Calculated properties

At the HSE06 hybrid DFT level, Zr-site Y in m-ZrO2 (charge +1, spin 1, about C1 symmetry, nucleus: O with 2 Zr at 2.17 to 2.20 Å and 1 Y at 2.37 Å, with the most spin) (remark: a lower, rearranged state exists) shows a ¹⁷O isotropic hyperfine coupling constant of -21.6 MHz, an A_dip(¹⁷O) (A∥ = A_iso + 2A_dip) of -61.2 MHz, a ¹⁷O quadrupolar coupling constant CQ of -14.7 MHz, an electric field gradient asymmetry parameter of 0.27, a ∫(ρ↑ − ρ↓) dV over the atom's Voronoi cell of 0.829 electrons and a spin-up minus spin-down s occupation in the atom's PAW sphere of 0.011 electrons.
According to HSE06 hybrid DFT, the complex formed by Hf-site W and O-site C in monoclinic HfO2 in P21/c (charge -1, spin 1/2, on the O site with 4 Hf at a mean 2.20 Å, about C1 symmetry, nucleus: O with 1 W at 2.14 Å and 3 Hf at 2.15 to 2.29 Å, 2.14 Å from the atom with the most spin) has a ¹⁷O isotropic hyperfine coupling constant of -4.67 MHz, an A_dip(¹⁷O) (A∥ = A_iso + 2A_dip) of -3.58 MHz, a ¹⁷O quadrupolar coupling constant CQ of -1.56 MHz, an electric field gradient asymmetry parameter of 0.31, a ∫(ρ↑ − ρ↓) dV over the atom's Voronoi cell of 0.029 electrons and an integrated p spin density inside the atomic PAW sphere of 0.007 electrons.
At the DD-PBE0 on HSE06 geometries level, Mg on Al's site next to interstitial H in theta-Al2O3 in C2/m (charge -1, spin 1/2, on the Al site with 6 O at a mean 1.93 Å, about C1 symmetry, nucleus: O with 3 Al at 1.76 to 1.82 Å, 2.52 Å from the atom with the most spin) (remark: this charge is never the stable one) shows a ¹⁷O isotropic hyperfine coupling constant of -39.2 MHz, an A_dip(¹⁷O) (A∥ = A_iso + 2A_dip) of -6.81 MHz, a ¹⁷O quadrupolar coupling constant CQ of 3.53 MHz and a ∫(ρ↑ − ρ↓) dV over the atom's Voronoi cell of 0.041 electrons.